{"formula": "Li4Be2GeSi", "sg": "P-6m2", "xc": "r²SCAN", "ρ_calc [g/cc]": 2.16, "E_compound − E_competing phases [meV/atom]": 0, "crystal binding energy relative to isolated atoms [eV/atom]": 3.07, "electronic density of states at the Fermi level N(EF) [per eV per atom]": 0.09}
{"formula": "Ba4Hg3Pt", "sg": "Im-3m, No. 229", "xc": "GGA-PBEsol", "ρ_calc [g/cc]": 8.78, "electronic density of states at the Fermi level N(EF) [per eV per atom]": 0.75}
{"formula": "CN4Th2", "sg": "P63/mmc, No. 194", "xc": "r²SCAN", "ρ_calc [g/cc]": 7.69, "crystal binding energy relative to isolated atoms [eV/atom]": 6.99}
{"formula": "Sr7W4O19", "sg": "C2/m", "case": "no spin", "xc": "r²SCAN", "ρ_calc [g/cc]": 6.91, "crystal binding energy relative to isolated atoms [eV/atom]": 6.23}
{"formula": "GeBrF", "sg": "P21", "xc": "r2SCAN+rVV10", "ρ_calc [g/cc]": 3.96, "crystal binding energy relative to isolated atoms [eV/atom]": 3.50}
{"formula": "Ga4Mo3O16Zn4", "sg": "P63mc, No. 186", "xc": "r²SCAN", "ρ_calc [g/cc]": 6.22, "E_compound − E_competing phases [meV/atom]": 41, "crystal binding energy relative to isolated atoms [eV/atom]": 4.91}
{"formula": "Br4SeW", "sg": "I4, No. 79", "xc": "r2SCAN+rVV10", "ρ_calc [g/cc]": 5.15, "E_compound − E_competing phases [meV/atom]": 29, "crystal binding energy relative to isolated atoms [eV/atom]": 3.33}
{"formula": "Cs2S2 (dicesium disulfide)", "sg": "Immm, No. 71", "xc": "r2SCAN+rVV10", "ρ_calc [g/cc]": 3.30, "E_compound − E_competing phases [meV/atom]": 12, "crystal binding energy relative to isolated atoms [eV/atom]": 3.08, "measured": "density = 3.83 g/cm³"}
{"formula": "NbO5Ta", "sg": "Cc, No. 9", "xc": "r2SCAN+D4", "ρ_calc [g/cc]": 7.04, "E_compound − E_competing phases [meV/atom]": 0}
{"formula": "Al2GaSc", "sg": "P4/mmm, No. 123", "xc": "GGA-PBE", "ρ_calc [g/cc]": 4.07, "E_compound − E_competing phases [meV/atom]": 2, "crystal binding energy relative to isolated atoms [eV/atom]": 3.87, "electronic density of states at the Fermi level N(EF) [per eV per atom]": 0.36}
{"formula": "alpha-diplatinum silicide", "xc": "r²SCAN", "ρ_calc [g/cc]": 14.99, "crystal binding energy relative to isolated atoms [eV/atom]": 6.11, "electronic density of states at the Fermi level N(EF) [per eV per atom]": 0.23, "measured": "density = 15.196 g/cm³ (α, ZrH2 type, at 34 at.% Si, X-ray density)"}
{"formula": "hexagonal antiperovskite Ba3NNa", "xc": "r2SCAN+rVV10", "ρ_calc [g/cc]": 3.49, "E_compound − E_competing phases [meV/atom]": -23, "crystal binding energy relative to isolated atoms [eV/atom]": 2.94, "electronic density of states at the Fermi level N(EF) [per eV per atom]": 0.68}
{"formula": "AsGaO8P2", "sg": "P1, No. 1", "xc": "r²SCAN", "ρ_calc [g/cc]": 3.35, "E_compound − E_competing phases [meV/atom]": 33, "crystal binding energy relative to isolated atoms [eV/atom]": 4.99}
{"formula": "BaCFO3Rb", "sg": "P-6m2, No. 187", "xc": "r²SCAN", "ρ_calc [g/cc]": 3.75, "E_compound − E_competing phases [meV/atom]": 22, "crystal binding energy relative to isolated atoms [eV/atom]": 5.39}
{"formula": "TaO2I", "sg": "Cm", "xc": "r2SCAN+rVV10", "ρ_calc [g/cc]": 7.10, "E_compound − E_competing phases [meV/atom]": 48, "crystal binding energy relative to isolated atoms [eV/atom]": 6.20}
{"formula": "CdNa2Se2", "sg": "I-42d, No. 122", "xc": "r2SCAN+rVV10", "ρ_calc [g/cc]": 4.12, "crystal binding energy relative to isolated atoms [eV/atom]": 2.84}